Calculated properties

LDA predicts that I$_{4}$LiNa$_{2}$Tl (Cmmm, No. 65) (+1% biaxial strain in the (010) plane) has an E$_{strain}$ of 0.973 meV per atom and an average in-plane stress (tensile positive) of 0.482 GPa.

GFN1-xTB (tight binding) gives GeSiSn (P$\bar{3}$m1, No. 164) (+4.5% biaxial strain in the (0001) plane, other dimensions held) an E$_{strain}$ of 40.33 meV per atom and an average in-plane stress (tensile positive) of 5.511 GPa.

EAM (force field) gives Pt8NiPd (P4/m) (+1.6% biaxial strain in the (001) plane, other dimensions held) an E$_{strain}$ of 13.22 meV per atom and an average in-plane stress (tensile positive) of 8.687 GPa.

r2SCAN predicts that triclinic ZnGa2SeSTe2 (P1) (-3% biaxial strain in the (100) plane) has an E$_{strain}$ of 12.23 meV per atom and an average in-plane stress (tensile positive) of -2.522 GPa.

rigid-ion Morse (force field) gives gamma-Ni$_{2}$O$_{4}$Si (+3% biaxial strain in the (111) plane, other dimensions held) an E$_{strain}$ of 23.18 meV per atom and an average in-plane stress (tensile positive) of 12.07 GPa.

PBEsol gives As$_{2}$Cd$_{2}$PSbSi$_{2}$ (C2, No. 5) (-1% uniaxial strain along [010]) an E$_{strain}$ of 0.457 meV per atom and an applied uniaxial stress (σ > 0 for tension) of -0.597 GPa.

r2SCAN gives MgTe$_{2}$Zn (R3m, No. 160) (+1.5% biaxial strain in the (0001) plane) an E$_{strain}$ of 3.462 meV per atom and an average in-plane stress (tensile positive) of 1.198 GPa.

PET-OMAD-S+D3(BJ) (machine-learned potential) predicts that HRhS$_{2}$ (Pmn2$_{1}$, No. 31) (+2% biaxial strain in the (010) plane, other dimensions held) has an E$_{strain}$ of 7.900 meV per atom and an average in-plane stress (tensile positive) of 4.113 GPa.